Simulation summary

Q: What does ωB97M(2)//PBE0-D3(BJ) give for the gas-phase reaction AuMe3(py) → AuMe3 + pyridine (py: pyridine) (remark: this method missed its lab check)?
A: The ΔH_diss(298 K) of the bond is 133.1 kJ/mol.

Q: What does PBE0-D3(BJ) give for the gas-phase reaction SnH3I → SnH3 + I?
A: The ΔH_diss(298 K) of the bond is 269.9 kJ/mol and the ΔS(298 K, 1 bar) for the reaction is 125 J/(mol K).

Task: estimate the CCSD(T)//PBE0-D3(BJ) result for the gas-phase reaction GaHF2 → GaHF + F (remark: not checked against measurements).
Answer: ΔH_diss(298 K) of the bond 536.4 kJ/mol

Q: What does r2SCAN-D4//PBE0-D3(BJ) give for the gas-phase reaction GeH(NMe2)3 → Ge(NMe2)3 + H?
A: The ΔH_diss(298 K) of the bond is 308.3 kJ/mol.

Task: estimate the PBE0-D3(BJ) result for the gas-phase reaction GeCl3(NC4H8) → GeCl3 + NC4H8 (NC4H8: pyrrolidino) (remark: not checked against measurements).
Answer: ΔH_diss(298 K) of the bond 279.0 kJ/mol and ΔS(298 K, 1 bar) for the reaction 188 J/(mol K)

Task: estimate the ωB97M-V//PBE0-D3(BJ) result for the gas-phase reaction W(iPr)F5 → WF5 + iPr.
Answer: ΔH_diss(298 K) of the bond 174.7 kJ/mol, ΔG_r at 298 K and 1 bar 112 kJ/mol, ΔG_r at 500 K and 1 bar 70 kJ/mol and ΔG_r at 700 K and 1 bar 28 kJ/mol

Task: estimate the CCSD(T)//PBE0-D3(BJ) result for the gas-phase reaction InMe2(OSiH3) → InMe2 + OSiH3 (remark: not checked against measurements).
Answer: ΔH_diss(298 K) of the bond 426.6 kJ/mol

Task: estimate the ωB97M-V//PBE0-D3(BJ) result for the gas-phase reaction AsMe2(tBu) → AsMe2 + tBu.
Answer: ΔH_diss(298 K) of the bond 238.8 kJ/mol, ΔG_r at 298 K and 1 bar 179 kJ/mol, ΔG_r at 500 K and 1 bar 138 kJ/mol and ΔG_r at 700 K and 1 bar 98 kJ/mol